formula, symmetry, case, measured, method, remark, result
Ca2RhPdZn, Cm, -, -, SOGGA11, -, mean density of states in a window of roughly ±0.4 eV centred on E_F 0.444 states/eV per atom
Ti8CuRuRh2, I4/mmm, -, -, HSE06, -, mean density of states in a window of roughly ±0.4 eV centred on E_F 0.433 states/eV per atom
TiCrN2, P4/mmm, -, -, PBEsol, -, mean density of states in a window of roughly ±0.4 eV centred on E_F 0.481 states/eV per atom; spin polarization near the Fermi level 21.04 %; highest zone-center phonon frequency of the computed cell 560.7 cm⁻¹; largest single-site spin moment (m_max) 2.015 Bohr magnetons
SnPb5C2, I-4, -, -, r2SCAN, -, mean density of states in a window of roughly ±0.4 eV centred on E_F 0.261 states/eV per atom; highest zone-center phonon frequency of the computed cell 428.0 cm⁻¹
MgCu4P2, P4_2/mnm, -0.8% biaxial strain in the (001) plane, -, HSE03, -, mean density of states in a window of roughly ±0.4 eV centred on E_F 0.093 states/eV per atom; energy difference ΔE with respect to the unstrained lattice 0.881 meV per atom; mean in-plane stress (negative in compression) -1.331 GPa
PrMn2Ge2, I4/mmm, -, -, PBEsol+U, doubtful, mean density of states in a window of roughly ±0.4 eV centred on E_F 0.651 states/eV per atom
MnAu4, C2/m, -, MnAu4 (I4/m): ordered moment = 4.15 μB (for Mn), HISS, not the ground state, mean density of states in a window of roughly ±0.4 eV centred on E_F 0.240 states/eV per atom; largest single-site spin moment (m_max) 4.660 Bohr magnetons
InSb, Cmcm, "+3.6% biaxial strain in the (010) plane, other dimensions held", -, r²SCAN-L, -, mean density of states in a window of roughly ±0.4 eV centred on E_F 0.449 states/eV per atom; energy difference ΔE with respect to the unstrained lattice 15.66 meV per atom; mean in-plane stress (negative in compression) 2.407 GPa
Ir8CoRu, P4/m, -, -, AM05, -, mean density of states in a window of roughly ±0.4 eV centred on E_F 1.023 states/eV per atom; ΔE_mix vs. I4/m Ir4Co and I4/m Ir4Ru 5.042 meV per atom
HfZr3Au4Al4, Imm2, -, -, r²SCAN+D3(BJ), -, mean density of states in a window of roughly ±0.4 eV centred on E_F 0.331 states/eV per atom
VZr2Se6, P-31m, -, -, LDA, -, mean density of states in a window of roughly ±0.4 eV centred on E_F 0.507 states/eV per atom; spin polarization near the Fermi level 60.36 %; largest single-site spin moment (m_max) 1.132 Bohr magnetons
TaNb2Au6Ga3, Cmmm, -, -, LDA, -, mean density of states in a window of roughly ±0.4 eV centred on E_F 0.527 states/eV per atom
Mo3CP2, R32, -, -, OFR2, -, mean density of states in a window of roughly ±0.4 eV centred on E_F 0.439 states/eV per atom; ΔE_mix vs. P-6m2 MoP and P-6m2 MoC 175.7 meV per atom
InGaSb, P6_3/mmc, -, -, r2SCAN, -, mean density of states in a window of roughly ±0.4 eV centred on E_F 0.353 states/eV per atom; highest zone-center phonon frequency of the computed cell 113.2 cm⁻¹
Sc3HfTa2P6, C2/m, on the lattice of Sc3HfZr2P6, -, r2SCAN, -, mean density of states in a window of roughly ±0.4 eV centred on E_F 0.389 states/eV per atom
Ga2Se2Te, C2/m, -, -, HSE06, -, mean density of states in a window of roughly ±0.4 eV centred on E_F 0.304 states/eV per atom
Li3Ga3SSe5, Cm, -, -, PBEsol+D3, -, mean density of states in a window of roughly ±0.4 eV centred on E_F 0.451 states/eV per atom
FeCo3Ni2Zn2N2, Fmmm, -, -, r2SCAN, -, mean density of states in a window of roughly ±0.4 eV centred on E_F 0.421 states/eV per atom; spin polarization near the Fermi level -48.01 %; highest zone-center phonon frequency of the computed cell 682.1 cm⁻¹; largest single-site spin moment (m_max) 2.454 Bohr magnetons
CuS, P6_3mc, -1.2% biaxial strain in the (0001) plane, -, OFR2, -, mean density of states in a window of roughly ±0.4 eV centred on E_F 0.778 states/eV per atom
Pd4CuAuSn4, C2/m, -, -, r²SCAN+SOC, -, mean density of states in a window of roughly ±0.4 eV centred on E_F 0.292 states/eV per atom
Rh10SnPb, C2/m, -1% uniaxial strain along [100], -, PBEsol, -, mean density of states in a window of roughly ±0.4 eV centred on E_F 1.223 states/eV per atom; energy difference ΔE with respect to the unstrained lattice 0.944 meV per atom; longitudinal stress in uniaxial tension (+) or compression (−) -2.175 GPa
Sc6CoPtCu4, C2/m, -, -, PBEsol, -, mean density of states in a window of roughly ±0.4 eV centred on E_F 0.717 states/eV per atom; modulus of rigidity (Hill average) 46.17 GPa; Hill Young's modulus E_H 121.6 GPa; highest zone-center phonon frequency of the computed cell 266.5 cm⁻¹; ΔE_mix vs. Cmmm Sc3CoCu2 and Cmmm Sc3PtCu2 3.500 meV per atom; ν_VRH 0.317
Ru5Si, P2/m, -, -, OFR2, -, mean density of states in a window of roughly ±0.4 eV centred on E_F 1.048 states/eV per atom
Y5Si2O12, C2/m, -, -, HSE06, -, mean density of states in a window of roughly ±0.4 eV centred on E_F 0.356 states/eV per atom
HfMoGe, Pnma, +3% biaxial strain in the (100) plane, -, r2SCAN, -, mean density of states in a window of roughly ±0.4 eV centred on E_F 0.439 states/eV per atom; energy difference ΔE with respect to the unstrained lattice 28.57 meV per atom; mean in-plane stress (negative in compression) 8.604 GPa
TaNbCo6Al4, I4/mmm, -1.5% biaxial strain in the (001) plane, -, LDA, -, mean density of states in a window of roughly ±0.4 eV centred on E_F 0.576 states/eV per atom
In3Sn2PbSb3, R3, -, -, r2SCAN, -, mean density of states in a window of roughly ±0.4 eV centred on E_F 0.366 states/eV per atom; highest zone-center phonon frequency of the computed cell 129.2 cm⁻¹; ΔE_mix vs. P3m1 InSnSb and P3m1 InPbSb 3.701 meV per atom
B12SiC, R3m, -, -, LDA, -, mean density of states in a window of roughly ±0.4 eV centred on E_F 0.214 states/eV per atom
Mg6NiPtPd4, I4/mmm, "+1.6% uniaxial strain along [001], other dimensions held", -, AM05, -, mean density of states in a window of roughly ±0.4 eV centred on E_F 0.314 states/eV per atom
In8SnPb, C2/m, -, -, r2SCAN, -, mean density of states in a window of roughly ±0.4 eV centred on E_F 0.442 states/eV per atom; highest zone-center phonon frequency of the computed cell 107.2 cm⁻¹; ΔE_mix vs. C2/m In4Sn and C2/m In4Pb 0.119 meV per atom
Mo2RuIr5Al4, I4/mmm, +0.8% uniaxial strain along [100], -, optB88-vdW, -, mean density of states in a window of roughly ±0.4 eV centred on E_F 0.324 states/eV per atom
Ba2Mn4Pb3Ge, Amm2, -, -, r2SCAN, not the ground state, mean density of states in a window of roughly ±0.4 eV centred on E_F 0.354 states/eV per atom; spin polarization near the Fermi level 10.09 %; highest zone-center phonon frequency of the computed cell 209.0 cm⁻¹; largest single-site spin moment (m_max) 4.185 Bohr magnetons